Formula  System  Functional  Remark  Result
a-HfO$_{2}$ with a surface OH coverage of 6.7 per nm²  reaction [C4H10N]* + Hf(NMe2)4 → NMe2* + [C4H10N]Hf(NMe2)3 (Hf(NMe2)4 = tetrakis(dimethylamido)hafnium) at a full inhibitor layer of butylamine (bound by BuNH2 + OH* → C4H10N* + H2O; 4.2 per nm²), less one molecule per cell,, supercell area 1.19 nm², p$_{gas}$ = 10 Pa  transition-state theory on rev-vdW-DF2//r2SCAN+rVV10  not checked against measurements; from a constrained structure, not a true saddle; in the adsorbed product the ligand only bridges to the surface; one patch of a glass that a learned potential made; the constraint may raise the top; the products lie above the transition state; with estimated vibrations  log10 of the net rate per site in s⁻¹, ignoring competing reactions (150 °C) -12.8; log10 of the net rate per site in s⁻¹, ignoring competing reactions (250 °C) -11.8; log10 of the net rate per site in s⁻¹, ignoring competing reactions (350 °C) -11.2
reaction Al(CH3CH(CH2)CH3)(CH2CHCH2)* → Al(CH3CH(CH2)CH3)* + CH2CHCH2* on Al/Ni-terminated NiAl(110)  -  optB88-vdW//rev-vdW-DF2  the same calculation in rev-vdW-DF2 missed its lab check; no saddle was found on the path  energy of the proposed path's top above the adsorbed reactant 0.44 eV
SiF$_{4}$ on p(2×1)-O/Mo(110), 0.5 ML O in threefold hollows  associative (non-dissociative) adsorption at 0.89 nm⁻²  r2SCAN+rVV10  partly dissociated, with a bond stretched by over 18%; at best metastable, as a reacted form is lower in r2SCAN+rVV10  net Bader charge on the adsorbate 0.02 e; work function change on adsorption 0.74 eV
reaction Ti(NH2)CpCl2* → Ti(NH2)CpCl* + Cl* on N/Ti-terminated TiN(100)  -  harmonic transition-state theory on RPBE//rev-vdW-DF2  -  log10 of the forward rate constant in s⁻¹ (200 °C) 11.4; log10 of the forward rate constant in s⁻¹ (300 °C) 11.7; log10 of the forward rate constant in s⁻¹ (400 °C) 11.8; log10 of the backward rate constant in s⁻¹ (300 °C, per site at unit coverages) 6.6